We ran r²SCAN on an In atom (bonded to 4 O; 3.69 Å from the defect) at an O vacancy holding one H (charge +1; as H on metal; the missing O was bonded to 1 In and 2 Zn; nearest metals Zn at 1.5 Å, Zn at 1.6 Å, In at 2.5 Å, Ga at 2.9 Å and Zn at 3.4 Å) in amorphous InGaZnO4 of low density (5.53 g/cm³) (remark: not checked against measurements; a learned potential made the glass; without the cell's charged background, about 0.2 eV higher per unit of positive charge; with the core hole its sign may differ) and found that its initial-state In 1s core-level shift (CLS) from the mean In binding energy in the defect-free film is 0.30 eV and its In 1s binding energy shift in the initial-state approximation, relative to the same atom without the defect is 0.10 eV.